DFT results

| crystal | symmetry | system | theory | remark | result |
|---|---|---|---|---|---|
| Ge5Si8Sn | R3m, #160 | neutral silicon monovacancy (V_Si) (site 8 of 8), 42-atom simulation cell | DFT-PBEsol | doubtful: a label or description may not fit the structure that was computed | average DOS within approximately ±0.4 eV of the Fermi level 0.148 states/eV per atom |
| K3Cd3OCl8 | P1 | middle pair | TASK | - | total spin magnetic moment of the cell 2 Bohr magnetons; maximum site-projected spin moment 0.804 Bohr magnetons |